First-principles data

crystal  space group  method  result
calcium palladium phosphide CaPd$_4$P$_3$  P4/mmm  r2SCAN  field gradient Vzz (Ca) -0.60 ×10²¹ V/m²; field gradient's asymmetry (Ca) 0.00; quadrupole coupling size (Ca) 0.590 MHz; highest NQR line (Ca) 0.126 MHz
Sc-Co-In compound Sc$_2$CoIn  P4/mmm  r2SCAN  field gradient Vzz (Sc) 0.75 ×10²¹ V/m²; field gradient's asymmetry (Sc) 0.00; quadrupole coupling size (Sc) 3.96 MHz; highest NQR line (Sc) 0.849 MHz; field gradient Vzz (Co) 3.12 ×10²¹ V/m²; field gradient's asymmetry (Co) 0.00
Sr2Ir2Cu  Immm  r2SCAN  field gradient Vzz (Sr) -7.78 ×10²¹ V/m²; field gradient's asymmetry (Sr) 0.89; quadrupole coupling size (Sr) 57.4 MHz; highest NQR line (Sr) 8.92 MHz; field gradient Vzz (Cu) -5.33 ×10²¹ V/m²; field gradient's asymmetry (Cu) 0.56
Ca-Zn-Sn compound Ca$_2$Zn$_2$Sn$_3$  Cmcm  r2SCAN  field gradient Vzz (Zn) -2.61 ×10²¹ V/m²; field gradient's asymmetry (Zn) 0.35; quadrupole coupling size (Zn) 7.70 MHz; highest NQR line (Zn) 2.26 MHz
Cs-Au-Tl compound Cs$_4$Au$_3$Tl  Pmm2  r2SCAN  field gradient Vzz (Tl) 35.0 ×10²¹ V/m²; field gradient's asymmetry (Tl) 0.89
U$_4$C$_2$N  R$\bar{3}$m  r2SCAN  field gradient Vzz (C) -0.47 ×10²¹ V/m²; field gradient's asymmetry (C) 0.00; field gradient Vzz (N) -0.44 ×10²¹ V/m²; field gradient's asymmetry (N) 0.00; quadrupole coupling size (N) 0.217 MHz; highest NQR line (N) 0.163 MHz
Cd(SH)I  Pmn2$_1$  r2SCAN+rVV10  field gradient Vzz (S) 10.8 ×10²¹ V/m²; field gradient's asymmetry (S) 0.09; quadrupole coupling size (S) 18.1 MHz; highest NQR line (S) 9.08 MHz; field gradient Vzz (I) -22.5 ×10²¹ V/m²; field gradient's asymmetry (I) 0.81
NaAsF$_4$  P2$_1$/c  r2SCAN+rVV10  field gradient Vzz (Na) 0.65 ×10²¹ V/m²; field gradient's asymmetry (Na) 0.67; quadrupole coupling size (Na) 1.63 MHz; highest NQR line (Na) 0.873 MHz; field gradient Vzz (As) -22.7 ×10²¹ V/m²; field gradient's asymmetry (As) 0.28
rubidium potassium copper oxide Rb$_2$KCuO$_2$  Pnnm  r2SCAN  field gradient Vzz (O) 4.97 ×10²¹ V/m²; field gradient's asymmetry (O) 0.39; quadrupole coupling size (O) 3.07 MHz; highest NQR line (O) 0.897 MHz
Ni$_6$GeAs  P4/mmm  r2SCAN  field gradient Vzz (Ge) -0.03 ×10²¹ V/m²; field gradient Vzz (As) 0.12 ×10²¹ V/m²; field gradient's asymmetry (As) 0.00; quadrupole coupling size (As) 0.882 MHz; highest NQR line (As) 0.441 MHz
calcium manganese nickel germanide Ca$_2$MnNi$_3$Ge$_4$  P$\bar{4}$m2  r2SCAN  field gradient Vzz (Ca) 1.05 ×10²¹ V/m²; field gradient's asymmetry (Ca) 0.36; quadrupole coupling size (Ca) 1.03 MHz; highest NQR line (Ca) 0.218 MHz; field gradient Vzz (Mn) -0.80 ×10²¹ V/m²; field gradient's asymmetry (Mn) 0.85
potassium lanthanum protactinium telluride K$_2$LaPaTe$_4$  P2/m  r2SCAN+rVV10  field gradient Vzz (La) 1.46 ×10²¹ V/m²; field gradient's asymmetry (La) 0.76; quadrupole coupling size (La) 7.29 MHz; highest NQR line (La) 1.47 MHz
α-MgH2  P42/mnm  r2SCAN  field gradient Vzz (Mg) 0.63 ×10²¹ V/m²; field gradient's asymmetry (Mg) 0.99; quadrupole coupling size (Mg) 3.03 MHz; highest NQR line (Mg) 0.802 MHz; field gradient Vzz (H) -0.54 ×10²¹ V/m²; field gradient's asymmetry (H) 0.59
Fe$_4$P$_6$ON$_{12}$  I$\bar{4}$3m  r2SCAN  field gradient Vzz (Fe) 15.9 ×10²¹ V/m²; field gradient's asymmetry (Fe) 0.10; field gradient Vzz (P) -1.01 ×10²¹ V/m²; field gradient's asymmetry (P) 0.17; field gradient Vzz (O) 0.106 ×10²¹ V/m²; field gradient's asymmetry (O) 0.37
Rh6PdPt  P4/mmm  r2SCAN  field gradient Vzz (Pd) -0.52 ×10²¹ V/m²; field gradient's asymmetry (Pd) 0.00; quadrupole coupling size (Pd) 8.30 MHz; highest NQR line (Pd) 2.49 MHz
potassium barium copper sulfide K$_3$BaCu$_7$S$_6$  C2/m  r2SCAN  field gradient Vzz (Ba) -1.14 ×10²¹ V/m²; field gradient's asymmetry (Ba) 0.50; quadrupole coupling size (Ba) 6.50 MHz; highest NQR line (Ba) 3.38 MHz
Y-In-Ga compound Y$_{11}$In$_9$Ga$_4$  Cmmm  r2SCAN  field gradient Vzz (Ga) -9.16 ×10²¹ V/m²; field gradient's asymmetry (Ga) 0.12; quadrupole coupling size (Ga) 37.9 MHz; highest NQR line (Ga) 19.0 MHz
AcCdIO$_6$  P312  r2SCAN  field gradient Vzz (Cd) 8.14 ×10²¹ V/m²; field gradient's asymmetry (Cd) 0.00; field gradient Vzz (Ac) -15.1 ×10²¹ V/m²; field gradient's asymmetry (Ac) 0.00; field gradient Vzz (I) 0.55 ×10²¹ V/m²; field gradient's asymmetry (I) 0.00
KOsH$_2$Cl$_8$  P$\bar{1}$  r2SCAN+rVV10  field gradient Vzz (K) -0.62 ×10²¹ V/m²; field gradient's asymmetry (K) 0.83; quadrupole coupling size (K) 0.901 MHz; highest NQR line (K) 0.500 MHz; field gradient Vzz (H) 2.06 ×10²¹ V/m²; field gradient's asymmetry (H) 0.02
ScCuSi  P-62m  r2SCAN  field gradient Vzz (Sc) 1.96 ×10²¹ V/m²; field gradient's asymmetry (Sc) 0.89; quadrupole coupling size (Sc) 10.4 MHz; highest NQR line (Sc) 2.05 MHz; field gradient Vzz (Cu) -0.43 ×10²¹ V/m²; field gradient's asymmetry (Cu) 0.16
Sc-Pd-Cu compound Sc$_5$Pd$_4$Cu  P4/mmm  r2SCAN  field gradient Vzz (Cu) 1.22 ×10²¹ V/m²; field gradient's asymmetry (Cu) 0.00; quadrupole coupling size (Cu) 6.50 MHz; highest NQR line (Cu) 3.25 MHz
ordered CaGa$_{0.5}$Al$_{1.5}$  R$\bar{3}$m  r2SCAN  field gradient Vzz (Ca) -0.42 ×10²¹ V/m²; field gradient's asymmetry (Ca) 0.00; quadrupole coupling size (Ca) 0.413 MHz; highest NQR line (Ca) 0.088 MHz; field gradient Vzz (Ga) 2.65 ×10²¹ V/m²; field gradient's asymmetry (Ga) 0.00
Ba$_3$MgGeN$_4$  Pnna  r2SCAN  field gradient Vzz (Mg) -1.78 ×10²¹ V/m²; field gradient's asymmetry (Mg) 0.09; quadrupole coupling size (Mg) 8.56 MHz; highest NQR line (Mg) 2.56 MHz; field gradient Vzz (Ge) -3.49 ×10²¹ V/m²; field gradient's asymmetry (Ge) 0.29
FeH$_2$C$_8$O$_8$F$_{12}$  P$\bar{1}$  r2SCAN+U+rVV10  field gradient Vzz (Fe) 17.3 ×10²¹ V/m²; field gradient's asymmetry (Fe) 0.02